First-principles data

Task: estimate the rigid-ion Morse (force field) result for Mg2SiGeO6 (space group C2/m).
Answer: G_Hill 72.03 GPa, VRH Young's modulus 193.3 GPa, largest normal-mode wavenumber at the simulation cell's Brillouin-zone center 877.2 cm⁻¹, mixing energy relative to MgSiO3 and MgGeO3 in the Cmcm structure 4.549 meV per atom, ν_H 0.342 and polycrystalline longitudinal elastic wave velocity v_l 8.155 km/s

Task: estimate the hybrid DFT (HSE06) result for Sc3FeRh2 (space group P4/mmm) (remark: doubtful).
Answer: G_Hill 28.17 GPa, VRH Young's modulus 78.02 GPa, C11 145.5 GPa, C12 129.0 GPa, C13 72.89 GPa and C33 176.1 GPa

Q: What does SevenNet-l3i5 (machine-learned potential) give for Tl2NiBr5 (space group I4mm) (remark: doubtful: it relaxed to a cell whose proportions differ from the given one's by over 8%)?
A: The G_Hill is 4.02 GPa, the VRH Young's modulus is 10.92 GPa, the C11 is 19.77 GPa, the C12 is 9.38 GPa, the C13 is 10.23 GPa and the C33 is 16.53 GPa.

Q: What does MACE-MPA-0 (machine-learned potential) give for CaRhAg (space group Imma)?
A: The G_Hill is 31.72 GPa, the VRH Young's modulus is 83.77 GPa, the ν_H is 0.321, the polycrystalline longitudinal elastic wave velocity v_l is 4.167 km/s, the transverse elastic wave velocity in the polycrystal is 2.141 km/s and the elastic Debye temperature θ_D is 262.7 K.

Q: What does DFT (PBEsol) give for YScAl2N4 (space group R3m)?
A: The G_Hill is 134.9 GPa, the VRH Young's modulus is 333.9 GPa, the C11 is 394.8 GPa, the C12 is 133.7 GPa and the C13 is 93.16 GPa.

Task: estimate the DFT (PBEsol) result for CdZn3TeSSe2 (space group Amm2).
Answer: G_Hill 22.37 GPa, VRH Young's modulus 59.32 GPa, largest normal-mode wavenumber at the simulation cell's Brillouin-zone center 262.1 cm⁻¹, mixing energy relative to CdZn3S2Se2 and CdZn3Te2Se2 in the Amm2 structure 51.38 meV per atom, ν_H 0.326 and polycrystalline longitudinal elastic wave velocity v_l 4.022 km/s

Q: What does MACE-MPA-0 (machine-learned potential) give for HfFeIrZn (space group F-43m)?
A: The G_Hill is 64.58 GPa, the VRH Young's modulus is 171.8 GPa, the C11 is 210.4 GPa, the C12 is 147.8 GPa, the C44 is 104.5 GPa and the ν_H is 0.330.

Q: What does PET-OMat-S (machine-learned potential) give for Co2NiZnN (space group P4/mmm)?
A: The G_Hill is 84.58 GPa, the VRH Young's modulus is 220.2 GPa, the C11 is 336.0 GPa, the C12 is 95.99 GPa, the C13 is 115.0 GPa and the C33 is 342.6 GPa.

Task: estimate the MACE-MPA-0 (machine-learned potential) result for Nb4W2Mo3 (space group P-3m1).
Answer: G_Hill 87.37 GPa, VRH Young's modulus 236.8 GPa, C11 380.7 GPa, C12 200.0 GPa, C13 232.0 GPa and C33 363.6 GPa

Q: What does PET-MAD-S 1.6 (machine-learned potential) give for SrCaAg2P2 (space group P-3m1)?
A: The G_Hill is 37.02 GPa, the VRH Young's modulus is 92.34 GPa, the C11 is 139.1 GPa, the C12 is 51.78 GPa, the C13 is 29.22 GPa and the C33 is 78.69 GPa.

Q: What does PET-MAD-S 1.6+D3(BJ) (machine-learned potential) give for Ga4Al4TeSe7 (space group P3m1)?
A: The G_Hill is 18.00 GPa, the VRH Young's modulus is 44.99 GPa, the C11 is 95.43 GPa, the C12 is 25.79 GPa, the C13 is 9.64 GPa and the C33 is 31.83 GPa.

Task: estimate the DFT (PBEsol) result for Au2HgSiTe4 (space group I-42m).
Answer: G_Hill 15.66 GPa, VRH Young's modulus 42.88 GPa, C11 68.96 GPa, C12 47.45 GPa, C13 49.48 GPa and C33 62.30 GPa

Q: What does PET-OMat-S (machine-learned potential) give for NaAlSnSe4 (space group I-4)?
A: The G_Hill is 9.36 GPa, the VRH Young's modulus is 23.91 GPa, the C11 is 30.64 GPa, the C12 is 9.45 GPa, the C13 is 14.59 GPa and the C33 is 22.58 GPa.

Task: estimate the DFT (PBEsol) result for AgInGeTe3S (space group P1).
Answer: G_Hill 13.21 GPa, VRH Young's modulus 33.92 GPa, largest normal-mode wavenumber at the simulation cell's Brillouin-zone center 332.8 cm⁻¹, mixing energy relative to AgInGeS4 and AgInGeTe4 in the I-4 structure 10.90 meV per atom, ν_H 0.284 and polycrystalline longitudinal elastic wave velocity v_l 2.810 km/s

Q: What does PET-OMat-S (machine-learned potential) give for La2Ni3P4 (space group P-4m2)?
A: The G_Hill is 72.32 GPa, the VRH Young's modulus is 180.1 GPa, the C11 is 208.5 GPa, the C12 is 78.06 GPa, the C13 is 77.01 GPa and the C33 is 180.5 GPa.

Task: estimate the PET-OMAD-S (machine-learned potential) result for Ti6Al3CN2 (space group C2/m).
Answer: G_Hill 79.98 GPa, VRH Young's modulus 199.5 GPa, ν_H 0.247, polycrystalline longitudinal elastic wave velocity v_l 7.446 km/s, transverse elastic wave velocity in the polycrystal 4.316 km/s and elastic Debye temperature θ_D 604.1 K